When Cu$_3$Au(111) on rutile-structured GeO$_2$(110) is calculated with r²SCAN+rVV10, the separation between the metal and substrate slabs is 2.01 Å.
When NiAl(110) on CaO(001) is calculated with r²SCAN+rVV10, the separation between the metal and substrate slabs is 2.48 Å.
When Ag(001) on BeO(11−20) is calculated with r²SCAN+rVV10, the separation between the metal and substrate slabs is 2.66 Å.
We ran r²SCAN+rVV10 on Pt(111) on LaPO$_4$(010) and found that its separation between the metal and substrate slabs is 2.11 Å.
When Co(0001) on Al$_2$SiO$_5$(001) is calculated with r²SCAN+rVV10, the separation between the metal and substrate slabs is 1.72 Å.
When Ag(001) on bixbyite-structured In$_2$O$_3$(110) is calculated with r²SCAN+rVV10, the separation between the metal and substrate slabs is 2.21 Å.
When CuZn(110) on polar orthorhombic hafnia-structured ZrO$_2$(210) is calculated with r²SCAN+rVV10, the separation between the metal and substrate slabs is 1.81 Å.
We ran r²SCAN+rVV10 on V(110) on YF$_3$(010) and found that its separation between the metal and substrate slabs is 2.14 Å.